First-principles data

With PBEsol, we obtain for monoclinic Cd2Cu4S5Si2Te3 in Pm an enthalpy of mixing ΔH_mix from the Pmn21 end members Cu2CdSiS4 and Cu2CdSiTe4 of 51.69 meV/atom.
Calculations on triclinic Cd2Cu4S3Si2Te5 in P1 with LDA (remark: doubtful: it includes the strain energy of another functional's geometry) yield an enthalpy of mixing ΔH_mix from the Pmn21 end members Cu2CdSiS4 and Cu2CdSiTe4 of 41.64 meV/atom.